Crystal	Symmetry	System	Method	Softest optical mode frequency at q = 0 (negative if unstable) [cm-1]
Ni2Cu2Al	I4/mmm	+2% biaxial strain in the (001) plane, other dimensions held	r²SCAN	154.5